DFT results

According to r2SCAN+SOC, NbV2W9 [Immm] has an excess enthalpy over a mechanical mixture of Fm-3m VW3 and Fm-3m NbW3 of 9.692 meV/atom.